Calculated properties

Q: What does PBEsol+D3 give for a 2D sheet of ordered In<sub>0.5</sub>Ga<sub>0.5</sub>S in P-3m1, #164 (2-layer)?
A: The VBM depth below vacuum is 6.03 eV.

Q: What does PW91 give for the (101) surface of TlSe-type thallium indium ditelluride in I4/mcm, #140 (d<sub>slab</sub> = 8.1 Å)?
A: The electron affinity χ is 3.82 eV.

Q: What does optB86b-vdW give for GeSi<sub>2</sub>C<sub>2</sub>Sn in Cm, #8 (remark: doubtful: it includes the strain energy of another functional's geometry)?
A: The formation energy from the elements is 0.32 eV atom⁻¹.

Q: What does PBEsol give for neutral interstitial nitrogen in KCu<sub>4</sub>Se<sub>3</sub> in P4/mmm, #123 (32-atom cell, μ<sub>i</sub> = μ<sub>i</sub>(pure element))?
A: The energy of formation is 1.91 eV.

Q: What does PBE give for a neutral lithium antisite on the zinc site in Li<sub>3</sub>Zn<sub>2</sub>SbO<sub>6</sub> in C2/m, #12 (36 atoms per supercell) (remark: doubtful: the moment doesn't fit the electron count, so bands are partly filled on this k-mesh)?
A: The total spin magnetic moment of the cell is 0.846 μB and the maximum spin magnetic moment on a single atom is 0.044 μB.

Task: estimate the PBEsol result for Si2CGe in Pmn21.
Answer: electronic density of states near the Fermi level (within about 0.2 eV) 0.137 states/eV per atom

Task: estimate the rVV10 result for a neutral molybdenum-site vacancy (site 2 of 3) in PtMo<sub>3</sub>Se<sub>8</sub> in Pmm2, #25 (24 atoms per supercell).
Answer: electronic density of states near the Fermi level (within about 0.4 eV) 0.320 states/eV per atom

Q: What does PBEsol give for the (110) surface of ordered Hf<sub>0.5</sub>Ti<sub>0.5</sub>N in P4/mmm, #123 (d<sub>slab</sub> = 11.1 Å)?
A: The work function is 2.57 eV.

Q: What does rSCAN give for a neutral phosphorus antisite on the aluminum site (site 2 of 2) in Ga<sub>2</sub>AlP<sub>3</sub> in P3m1, #156 (36-atom cell, μ<sub>i</sub> = μ<sub>i</sub>(pure element)) (remark: doubtful: it includes the strain energy of another functional's geometry)?
A: The energy of formation is 3.50 eV.

Q: What does PBEsol give for the (010) surface of HfNiGeSi in P2<sub>1</sub>/m, #11 (d<sub>slab</sub> = 3.7 Å)?
A: The surface energy σ is 1.77 J/m².

Q: What does PBEsol give for NaLiCa6N2 in P-6m2?
A: The volume per atom is 28.1 Å3/atom.

Q: What does PBE give for sulfur substituting for phosphorus in Sc<sub>2</sub>PCl<sub>3</sub> in P4/mmm, #123 (1-in-4 replacement)?
A: The electronic density of states near the Fermi level (within about 0.4 eV) is 0.229 states/eV per atom.

Task: estimate the HSE03 result for TiSiC2 in P3m1.
Answer: calculated widest DOS gap near the Fermi level E<sub>F</sub> 1.301 eV and calculated electronic gap between occupied and empty levels 1.301 eV

Q: What does PBEsol give for the (100) surface of ordered Ni<sub>2</sub>Ge<sub>0.5</sub>Si<sub>0.5</sub> in Pmn2<sub>1</sub>, #31 (d<sub>slab</sub> = 5.6 Å)?
A: The work function is 4.94 eV.

Task: estimate the MACE-MPA-0 (machine-learned potential) result for a neutral nitrogen-site vacancy (site 2 of 2) in β-silicon nitride (Si-rich limit, 28-atom supercell).
Answer: energy of formation 2.74 eV

Q: What does PBEsol+D3(BJ) give for In<sub>3</sub>Ga<sub>3</sub>As<sub>2</sub>P<sub>3</sub>Sb in Pm, #6 (remark: doubtful: it includes the strain energy of another functional's geometry)?
A: The mixing energy relative to In<sub>3</sub>Ga<sub>3</sub>As<sub>5</sub>Sb and In<sub>3</sub>Ga<sub>3</sub>P<sub>5</sub>Sb in the Pm structure is 4.752 meV/atom.